We ran r²SCAN on Pb substituting for V in YVO4 [I41/amd] (1 in 6) and found that its energy of substitution is 10.1 eV. We ran vdW-DF on Ta-site Sn (Sn_Ta) in β-lithium orthotantalate [C2/c] (1 in 4) (remark: doubtful: it includes the strain energy of another functional's geometry) and found that its energy of substitution is 8.1 eV. We ran r2SCAN+rVV10 on Mo substituting for Cu in CuO [P42/mmc] (1 in 16) (remark: doubtful: it includes the strain energy of another functional's geometry) and found that its energy of substitution is -2.0 eV. When S-site As (As_S) (3-fold site) in HfSnS2Se2 [C2] (1 in 8) is calculated with N12 (remark: doubtful: it includes the strain energy of another functional's geometry), the energy of substitution is 1.3 eV. We ran HSE on Sn substituting for Bi in Ba2ScBiO6 [Fm-3m] (1 in 4) (remark: doubtful: it includes the strain energy of another functional's geometry) and found that its energy of substitution is -0.4 eV. We ran MS-B86bl on Se-site Te (Te_Se) (site 6 of 7) in Ti2Pt2SSe7 [P3m1] (1 in 21) (remark: doubtful: it includes the strain energy of another functional's geometry) and found that its energy of substitution is 0.5 eV. When P substituting for S (site 1 of 6) in Cd7HgS6Te2 [P3m1] (1 in 18) is calculated with SevenNet-0+D3(BJ) (machine-learned potential), the energy of substitution is 1.8 eV. We ran SevenNet-l3i5 (machine-learned potential) on Zn-site Au (Au_Zn) in La2CoZnBi [P4/mmm] (1 in 6) and found that its energy of substitution is -0.3 eV. We ran HSE on Y-site La (La_Y) in Y2CuAs2 [P6_3/mmc] (1 in 12) and found that its energy of substitution is 0.0 eV. When Mn substituting for Li (site 2 of 2) in Cs2Li3GaO4 [Ibam] (1 in 12) is calculated with vdW-DF-cx (remark: doubtful: it includes the strain energy of another functional's geometry), the energy of substitution is 3.8 eV. When Sb-site Ir (Ir_Sb) (3-fold site) in Sb4Te3 [R-3m] (1 in 16) is calculated with r2SCAN+rVV10 (remark: doubtful: it includes the strain energy of another functional's geometry), the energy of substitution is 0.9 eV. We ran optB86b-vdW on Cd substituting for In in Sc2InN3 [Pmmm] (1 in 4) (remark: doubtful: it includes the strain energy of another functional's geometry) and found that its energy of substitution is 1.5 eV. We ran r²SCAN on Sn-site Pb (Pb_Sn) (site 1 of 2) in SnSiGe2 [Pmc2_1] (1 in 8) and found that its energy of substitution is 0.5 eV. When Sn substituting for Ge in ZrPdGe [Pnma] (1 in 8) is calculated with PET-OMat-S+D3(BJ) (machine-learned potential), the energy of substitution is 0.9 eV. We ran N12 on W-site Cd (Cd_W) in D019 WIr3 (1 in 6) (remark: doubtful: it includes the strain energy of another functional's geometry) and found that its energy of substitution is 1.6 eV. When Ca substituting for Sr in Sr3Ni4Sb4 [I-42m] (1 in 9) is calculated with MS0 (remark: doubtful: it includes the strain energy of another functional's geometry), the energy of substitution is 0.0 eV. We ran r²SCAN on Se-site Br (Br_Se) (next to 3 Sn) in TaSn3S4Se4 [P2/m] (1 in 8) (remark: doubtful: it includes the strain energy of another functional's geometry) and found that its energy of substitution is -0.2 eV. When Si substituting for Ga (site 1 of 2) in Cs3GaP2 [P21/c] (1 in 8) is calculated with revTPSS (remark: doubtful: it includes the strain energy of another functional's geometry), the energy of substitution is 0.4 eV. We ran r²SCAN on Si substituting for Ga (site 3 of 4) in In3Ga4P5As2 [R3m] (1 in 12) (remark: doubtful) and found that its energy of substitution is 1.6 eV. When Hf-site Zr (Zr_Hf) in AlB2-type hafnium diboride (1 in 8) is calculated with SevenNet-l3i5 (machine-learned potential), the energy of substitution is 0.1 eV. We ran HSE on C-site S (S_C) in V4ZnGeC2 [P-6m2] (1 in 8) and found that its energy of substitution is 1.2 eV. We ran PET-OMat-S (machine-learned potential) on Zn-site Ga (Ga_Zn) in YPdZn [P31m] (1 in 9) and found that its energy of substitution is -0.4 eV. When As-site S (S_As) (next to 1 Al and 3 Ga) in Ga2Al2N3As [P1] (1 in 4) is calculated with SOGGA (remark: doubtful: it includes the strain energy of another functional's geometry), the energy of substitution is -1.1 eV. When Se-site O (O_Se) in 2H-niobium diselenide (1 in 16) is calculated with TM (remark: doubtful: it includes the strain energy of another functional's geometry), the energy of substitution is -1.9 eV. We ran r2SCAN+rVV10 on Si-site Re (Re_Si) in 1T-silicon ditelluride (1 in 9) and found that its energy of substitution is 0.0 eV. We ran GGA-PBEsol on In-site Pd (Pd_In) (6-fold site) in Pt2In3 [P-3m1] (1 in 18) and found that its energy of substitution is 0.6 eV. When Zn-site Ga (Ga_Zn) in HgZnSe2 [I-42d] (1 in 8) is calculated with PET-MAD-S 1.6 (machine-learned potential), the energy of substitution is 0.2 eV. We ran HSE on Ge-site Sb (Sb_Ge) (site 4 of 12) in SnGe6Si [Cm] (1 in 36) and found that its energy of substitution is 0.9 eV. We ran r²SCAN on Mn-site Sn (Sn_Mn) in NaMnSi2O6 [C2/c] (1 in 4) (remark: doubtful: the cell isn't fully relaxed) and found that its energy of substitution is 0.8 eV. We ran r2SCAN+SOC on Ca-site Cd (Cd_Ca) in CaFeCoC2 [I-4m2] (1 in 5) and found that its energy of substitution is 3.1 eV. We ran r²SCAN on O substituting for N (site 1 of 2) in Mn2N [P-31m] (1 in 9) and found that its energy of substitution is -0.7 eV. When Ga-site Zn (Zn_Ga) in ScAg2GaS4 [I-4] (1 in 5) is calculated with HSE (remark: doubtful: it includes the strain energy of another functional's geometry), the energy of substitution is 1.8 eV.